Simulation summary

| crystal | space group | theory | remark | result |
|---|---|---|---|---|
| Ti2NbGe2 | P4/mbm | HSE06 | - | average DOS within approximately ±0.2 eV of the Fermi level 0.351 states/eV per atom |
| MgIn$_2$S$_2$Te$_2$ | #5 | r2SCAN | doubtful | harmonic average of the effective mass of holes over crystal directions 0.428 m_e |